cuprous telluride [#12], neutral Te vacancy, Te-rich case, periodic cell with 24 atoms
functional: optB88-vdW
remark: doubtful: it includes the strain energy of another functional's geometry
formation enthalpy: 1.35 eV

Na2Nb2Se3S [P3m1], neutral Na vacancy (next to 3 S and 3 Se), 32-atom cell, from the pure elements
functional: r2SCAN+rVV10
formation enthalpy: 1.51 eV

HfTaC2 [R-3m], neutral Ta-on-Hf antisite, 28-atom cell, from the pure elements
functional: PET-OMat-S (machine-learned potential)
formation enthalpy: 0.92 eV

LiYbCu2P2 [#164], neutral Yb vacancy, supercell size: 24 atoms, reference: pure elements
functional: DFT (PBEsol)
formation enthalpy: 4.50 eV

Zr3NbS8 [#166], neutral S self-interstitial, supercell size: 24 atoms, reference: pure elements
functional: PET-OMat-S (machine-learned potential)
remark: doubtful: it includes the strain energy of another functional's geometry
formation enthalpy: 1.16 eV

Nb3C2 [#167], neutral H in an interstitial position, C-rich case, periodic cell with 40 atoms
functional: DFT (r2SCAN)
formation enthalpy: -0.23 eV

YbMgGe [#62], neutral Yb vacancy, supercell size: 24 atoms, reference: pure elements
functional: AM05
remark: doubtful: it includes the strain energy of another functional's geometry
formation enthalpy: 2.84 eV

Rb2Sn2O3 [#166], neutral O vacancy, supercell size: 28 atoms, reference: pure elements
functional: SevenNet-l3i5 (machine-learned potential)
formation enthalpy: 3.69 eV

AgZnBi [#12], neutral antisite Zn on the Bi sublattice, supercell size: 24 atoms, reference: pure elements
functional: DFT (r2SCAN)
remark: doubtful: it includes the strain energy of another functional's geometry
formation enthalpy: 0.16 eV

ordered Ga0.75Al0.25N [#42], neutral antisite Al on the Ga sublattice (site 1 of 3), supercell size: 32 atoms, reference: pure elements
functional: DFT (r2SCAN)
formation enthalpy: -1.91 eV

D019 Mg3Y [#194], neutral Mg self-interstitial, Y-rich case, periodic cell with 24 atoms
functional: DFT (PBEsol)
formation enthalpy: 1.57 eV

CaMn2NAs [#63], neutral Ca self-interstitial, supercell size: 30 atoms, reference: pure elements
functional: r2SCAN+rVV10
remark: doubtful: it includes the strain energy of another functional's geometry
formation enthalpy: 4.63 eV

Sr2CuP2O8 [#12], neutral O vacancy (site 1 of 3), supercell size: 26 atoms, reference: pure elements
functional: hybrid DFT (HSE06)
remark: not the ground state
formation enthalpy: 4.84 eV

MgCd6ZnSe8 [#119], neutral Cd vacancy, supercell size: 32 atoms, reference: pure elements
functional: r2SCAN+D3(BJ)-ATM
remark: doubtful
formation enthalpy: 3.82 eV

ordered Sn0.25Ge0.75 [#160], neutral Ge vacancy (site 4 of 6), Ge-rich case, periodic cell with 32 atoms
functional: DFT (PBEsol)
formation enthalpy: 2.19 eV

Sc3PtC [#74], neutral Pt vacancy, supercell size: 30 atoms, reference: pure elements
functional: BEEF-vdW
remark: doubtful: it includes the strain energy of another functional's geometry
formation enthalpy: 3.24 eV

MgLa2YO [#123], neutral La vacancy, supercell size: 30 atoms, reference: pure elements
functional: hybrid DFT (HSE06)
remark: doubtful: it includes the strain energy of another functional's geometry
formation enthalpy: 1.78 eV

Y4AuAsSe2 [#10], neutral Au vacancy, supercell size: 32 atoms, reference: pure elements
functional: hybrid DFT (HSE06)
remark: doubtful: it includes the strain energy of another functional's geometry
formation enthalpy: 1.58 eV

InAlO2 [R-3m], neutral Al vacancy, 28-atom cell, from the pure elements
functional: hybrid DFT (HSE06)
remark: doubtful: it includes the strain energy of another functional's geometry
formation enthalpy: 12.22 eV

barium thiosilicate [#11], neutral antisite S on the Si sublattice, supercell size: 28 atoms, reference: pure elements
functional: AM05
remark: doubtful: it includes the strain energy of another functional's geometry
formation enthalpy: 4.26 eV

Bi2Pd [Pa-3], neutral Pd-on-Bi antisite, 24-atom cell, Bi-rich
functional: MS2
remark: doubtful: it includes the strain energy of another functional's geometry
formation enthalpy: 2.02 eV

CsBiO2 [C2/c], neutral Bi vacancy, 32-atom cell, from the pure elements
functional: DFT (r2SCAN)
formation enthalpy: 4.48 eV

Sc3RhZn8 [#8], neutral Sc vacancy (next to 1 Rh, 3 Sc and 12 Zn), supercell size: 36 atoms, reference: pure elements
functional: r2SCAN+SOC
remark: doubtful: it includes the strain energy of another functional's geometry
formation enthalpy: 2.18 eV

Hf4CuZn3 [P4/mmm], neutral Cu-on-Hf antisite (14-fold site), 32-atom cell, from the pure elements
functional: r2SCAN+SOC
remark: doubtful: it includes the strain energy of another functional's geometry
formation enthalpy: 0.66 eV